Formula, Space group, System, Functional, Remark, "Relaxed ΔW_sep per C atom (bulk-to-surface E_seg, negative if embrittling) [eV]", "Change in relaxed work of separation ΔW_sep/W_sep,0 relative to the pure crystal [%]", Relaxed cleavage energy (sum over both faces) [J/m2]
molybdenum silicide MoSi2, "I4/mmm, #139", "(001) cleavage through a layer of interstitial C, C11b structure, C sheet of 2.44 nm⁻² or 1 per 4 primitive surface cells, uncharged cell, fracture plane between atomic layers spaced 1.33 Å, Si outermost on each face", r2SCAN meta-GGA, not checked against measurements, -3.92, -31.1, 3.39